We ran rev-vdW-DF2 on CH2CHNCH2 adsorbed on Al-terminated NiAl(100) (remark: this method missed its lab check) and found that its E_ads (negative if bound) is -3.40 eV and its formation energy (gas-phase references: CH4, NH3, H2) is 1.62 eV.